{"compound": "Ta5Ni4P4", "space_group": "I4/m", "system": "r2SCAN structure", "method": "r2SCAN+SOC", "ballistic-limit conductance per cross-sectional area, current crossing the (001) plane [×10¹⁵ S/m²]": 0.312, "ballistic-limit conductance per cross-sectional area, current crossing the (100) plane [×10¹⁵ S/m²]": 0.284, "ballistic-limit conductance per cross-sectional area, current crossing the (110) plane [×10¹⁵ S/m²]": 0.281, "ballistic-limit conductance per cross-sectional area, current crossing the (101) plane [×10¹⁵ S/m²]": 0.307, "ballistic-limit conductance per cross-sectional area, current crossing the (111) plane [×10¹⁵ S/m²]": 0.303}
{"compound": "TiN(111), with a full layer of F in the places of the next N", "system": "surface Ti atom (bonded to 6 N; 3.6 Å below the surface's top heavy atom; one of 12 alike)", "method": "r2SCAN ΔSCF on r2SCAN+rVV10 geometries", "remark": "its lab check passed, but had no case like this; an idealized termination", "EB(Ti 2p3/2) − EB(substrate Ti 2p3/2) [eV]": -0.05, "initial-state contribution to the substrate-referenced titanium 2p3/2 binding-energy shift [eV]": -0.17, "final-state contribution to the Ti 2p3/2 core-level shift relative to the substrate peak [eV]": 0.12}
{"compound": "Si(100)-p(2×2) (clean, buckled dimers)", "system": "W atom (in Cl2OW; bonded to O and 2 Cl, and to Si of the surface) of reacted WOCl4 (split into Cl2OW (on Si) and 2 × Cl (on Si)), coverage = 0.85/nm2", "method": "r2SCAN ΔSCF on r2SCAN+rVV10 geometries", "remark": "its lab check passed, but had no case like this; its calibration, in a metal, may not carry over; other products may be lower; less sure, as electrons probably drifted into a level that the hole pulls down; less sure for a transition metal in a compound", "EB(W 4f7/2) (adsorbate-free surface E_vac = 0, calibrated to one experimental line) [eV]": 37.82}
{"compound": "zincblende AlN with 12.5% Si and 4.17% charge-compensating vacancies on the cation sublattice", "system": "zero external stress, random alloy modelled by one Al40Si6N48 SQS", "method": "r2SCAN+rVV10", "remark": "not checked against measurements", "total energy relative to the wurtzite structure [meV per formula unit]": 50.2}
{"compound": "Al-doped SiGe (F-43m, 7.3×10²⁰ cm⁻³, 3.12% of Si sites substituted)", "system": "atomically ordered alloy, neutral dopants on a regular lattice, r2SCAN cell of the dopant-free crystal, SOC off", "method": "TASK on r2SCAN geometries", "remark": "not checked against measurements", "energy difference between the valence band edge and the Fermi level (Ev − EF) [eV]": 0.314, "E_CBM − EF [eV]": 1.371}
{"compound": "h-BN-like AlN with 4.17% Dy substitution on the cation sublattice, layers constrained to be planar", "system": "zero external stress, random alloy modelled by one Al46Dy2N48 SQS", "method": "r2SCAN", "remark": "not checked against measurements", "total energy relative to the wurtzite structure [meV per formula unit]": 236.0}
{"compound": "h-BN-like GaN with 8.33% Y substitution on the cation sublattice, layers constrained to be planar", "system": "in-plane lattice fixed to that of wurtzite (0001) at -3% biaxial strain, one Ga44Y4N48 special quasirandom structure", "method": "r2SCAN", "remark": "not checked against measurements", "lattice parameter a [Å]": 3.142, "lattice parameter c [Å]": 6.070}
{"compound": "amorphous In-Ga-Zn oxide (In:Ga:Zn = 10:1:1)", "system": "In atom (bonded to 5 O; to 6 O without the defect; 2.31 Å from the defect) at an O vacancy (charge +2; the missing O was bonded to 2 In, 1 Ga and 1 Zn; nearest metals Zn at 1.9 Å, In at 2.3 Å, In at 2.5 Å, Ga at 2.5 Å and Ga at 3.6 Å)", "method": "r2SCAN", "remark": "such values missed their lab check, which had only other elements; a learned potential made the glass", "quadrupole coupling constant C_Q of ¹¹⁵In [MHz]": 319, "electric field gradient asymmetry parameter": 0.46}
{"compound": "an extra Sb atom in amorphous Si2N2O", "system": "Fermi level at mid-gap", "method": "PBEsol on r2SCAN geometries", "remark": "not checked against measurements; a learned potential made the glass; the guest binds to a flaw of the glass in some cells; this method may prefer other sites", "q of the most stable charge state [e]": 1}
{"compound": "clean Mo(110)", "system": "N atom (bonded to 2 N, and to Mo of the surface) of intact adsorbed benzotriazole, coverage = 0.89/nm2", "method": "r2SCAN ΔSCF on r2SCAN+rVV10 geometries", "remark": "not checked against measurements", "core-level N 1s binding-energy shift (relative to N bonded to 2 N in gaseous benzotriazole, after adding the adsorbate-free surface's work function) [eV]": -2.42, "initial-state part of the N 1s shift (relative to N bonded to 2 N in gaseous benzotriazole, after adding the adsorbate-free surface's work function) [eV]": 0.74, "final-state (screening) part of the N 1s shift (relative to N bonded to 2 N in gaseous benzotriazole, after adding the adsorbate-free surface's work function) [eV]": -3.16}
{"compound": "CuAu-I ordered In0.5Ga0.5As", "system": "Ir on the Ga site, M_tot = 1 μ_B at q = +1, M_tot = 2 μ_B at q = 0", "method": "DD-r2SCAN", "remark": "the spin is unsure", "mass-weighted structural difference ΔQ = (Σ mi ΔR_i²)^½ between charge states +1 and 0 [amu^½ Å]": 2.72, "largest atomic displacement between the +1 and 0 charge states [Å]": 0.11}
{"compound": "nitrogen incorporated in place of oxygen in an amorphous oxide of In, Ga and Zn in the atomic ratio 1:1:4", "system": "on the site of a host O formerly bound to Zn (1.99 Å), Zn (2.03 Å), Zn (2.04 Å) and Zn (2.09 Å)", "method": "r2SCAN", "remark": "a learned potential made the glass; not checked against measurements, and a related check on crystals missed; one site in one model", "reaction energy for filling the oxygen vacancy with ½N2 (charge state 0 → -1, Fermi level at the CBM, negative if favorable) [eV]": -0.18, "reaction energy for filling the oxygen vacancy with ½N2 (charge state +2 → -1, Fermi level at the CBM, negative if favorable) [eV]": -0.02}
{"compound": "Ti5Si3", "space_group": "#193", "system": "Al on the Ti site, lowest-energy inequivalent site, rich limits bounded by the elemental phases or spontaneous vacancy formation, competing compounds not considered", "method": "RPBE on r2SCAN geometries", "remark": "not checked against measurements", "E_sol(Al), Ti-rich, μ_Al = E_bulk(Al) [eV]": 1.16, "E_sol(Al), Si-rich, μ_Al = E_bulk(Al) [eV]": -0.04}
{"compound": "amorphous HfO2 with 6.7 OH per 100 Å² of surface", "system": "reaction O-H* + WCl5 → O-WCl4* + HCl, lateral cell area: 1.19 nm²", "method": "ωB97M-V//r2SCAN+rVV10", "remark": "not checked against measurements; one patch of a glass that a learned potential made", "ΔEr for non-interacting reactants going to non-interacting products, with the surface annealed [eV]": -2.57}
{"compound": "F on O's site in amorphous In-Ga-Zn oxide (In:Ga:Zn = 2:1:2)", "system": "at an O site originally bonded to Zn at 2.03 Å, Zn at 2.08 Å, In at 2.11 Å, In at 2.25 Å, Fermi level at the conduction band minimum, against ½F2 and ½O2", "method": "DD-PBE0", "remark": "a learned potential made the glass; not checked against measurements; one site in one model", "formation energy at charge -1 [eV]": -0.22}
{"compound": "an isolated pair of neutral Be and Ge atoms", "system": "lowest electronic state found, classical scattering by the repulsive part of the potential, by centre-of-mass energy", "method": "scalar-relativistic r2SCAN", "remark": "not checked against measurements", "transport cross section at 100 eV [Å²]": 1.92, "transport cross section at 300 eV [Å²]": 1.00, "transport cross section at 1000 eV [Å²]": 0.423, "transport cross section at 3000 eV [Å²]": 0.164}